Crystal; Space group; System; Functional; Remark; Result
Cd₄S₃Te; #6; v_Cd× (site 2 of 4), calculated in a cell of 32 atoms; r²SCAN+rVV10; doubtful; "net spin moment of the cell 0.296 μB; largest spin moment on one atom 0.054 μB"
HfTaC2; P4/nmm; -; PBEsol; -; lowest optical phonon at the zone centre (negative if imaginary) 112.5 cm⁻¹
L12 Rh₃Ti; -; -; HSE06; -; "density of states within about 0.2 eV of the Fermi level 0.606 states/eV per atom; mean Fermi velocity 5.462 10⁵ m/s"
Ag2Al2S3O; C2; -; HSE06; -; volume 20.5 Å³/atom